First-principles data

Within WC, thallous arsenate (Tl3AsO4) [P-43n] (remark: doubtful: it includes the strain energy of another functional's geometry) is found to have a formation energy from the elements of -0.89 eV/atom.
K2CdGeSe4 [I-4] was studied in DFT (r2SCAN), where its formation energy from the elements equals -0.93 eV/atom.
Within DFT (r2SCAN), Zr6NiSe2 [P-62m] is found to have a formation energy from the elements of -0.81 eV/atom.
potassium gold zirconium telluride (K2Au2ZrTe4) [C222] was studied in PET-MAD-S 1.6 (machine-learned potential), where its formation energy from the elements equals -0.81 eV/atom.
Within DFT (LDA), Ga2Al4As3Sb3 [P3m1] is found to have a formation energy from the elements of -0.23 eV/atom.
Within SevenNet-l3i5+D3(BJ) (machine-learned potential), C8H21NO4Te [P-1] is found to have a formation energy from the elements of -0.35 eV/atom.
Se2I [C2/m] was studied in DFT (LDA), where its formation energy from the elements equals -0.18 eV/atom.
Within TM, tungsten titanium molybdenum oxide (WTiMo2O8) [Cm] (remark: doubtful: it includes the strain energy of another functional's geometry) is found to have a formation energy from the elements of -2.10 eV/atom.
V4C3O [R-3m] was studied in DFT (r2SCAN), where its formation energy from the elements equals -0.96 eV/atom.
Within DFT (r2SCAN), TiIrCoRu intermetallic [F-43m] is found to have a formation energy from the elements of -0.20 eV/atom.
Within DFT (PBEsol), LaAuZnBi2 [P3m1] is found to have a formation energy from the elements of -0.42 eV/atom.
Within mBEEF, ScNiGa5 intermetallic [P4/mmm] is found to have a formation energy from the elements of -0.52 eV/atom.
Within DFT (LDA), gallium aluminum arsenide (Ga3AlAs4) [Cm] is found to have a formation energy from the elements of -0.36 eV/atom.
ThSi2-type YSi2 [I41/amd] was studied in DFT (LDA), where its formation energy from the elements equals -0.62 eV/atom.
Ba2ZrNbO6 [P4/mmm] was studied in DFT (PBEsol), where its formation energy from the elements equals -3.20 eV/atom.
Within GAM, CrMnNi6 intermetallic [P4/mmm] (remark: doubtful: it includes the strain energy of another functional's geometry) is found to have a formation energy from the elements of -0.02 eV/atom.
Within DFT (PBEsol), ZrRh4Au4 intermetallic [I4/mmm] is found to have a formation energy from the elements of -0.20 eV/atom.
Within DFT (PBEsol), hafnium tantalum tungsten carbide (Hf2TaWC4) [C2/m] is found to have a formation energy from the elements of -0.71 eV/atom.
tin molybdenum sulfide (SnMo2S8) [C2/m] was studied in hybrid DFT (HSE06) (remark: doubtful: it includes the strain energy of another functional's geometry), where its formation energy from the elements equals -0.14 eV/atom.
Sn4AsP3 [Pm-3m] was studied in hybrid DFT (HSE06) (remark: doubtful: it includes the strain energy of another functional's geometry), where its formation energy from the elements equals 0.04 eV/atom.
Within PET-OMAD-S (machine-learned potential), PbSi5CGe5 [P3m1] (remark: doubtful: it relaxed to a cell whose proportions differ from the given one's by over 8%) is found to have a formation energy from the elements of 0.29 eV/atom.
Within SOGGA, Pb3SnS2Se2 [Pmm2] is found to have a formation energy from the elements of -0.49 eV/atom.
Within BEEF-vdW, Fe6Pt5Ni intermetallic [Immm] (remark: doubtful: it includes the strain energy of another functional's geometry) is found to have a formation energy from the elements of -0.17 eV/atom.
NiB4 [R-3m] was studied in DFT (LDA), where its formation energy from the elements equals -0.07 eV/atom.